Calculated properties

SnSi4C5 (space group P3m1) by PET-OMAD-S (machine-learned potential) => atomic volume 11.4 Å^3/atom